First-principles data

## zinc-blende GaP (space group F-43m), Pt on Ga's site, charge -2, spin 1/2, about Cs symmetry, nucleus: P with 1 Pt at 2.32 Å and 3 Ga at 2.33 to 2.34 Å, 2.32 Å from the atom with the most spin
HSE06 hybrid DFT results
remark: the isotropic part lacks core polarization
principal ³¹P hyperfine value (smallest in size): 383 MHz
principal ³¹P hyperfine value (middle in size): 384 MHz
principal ³¹P hyperfine value (largest in size): 544 MHz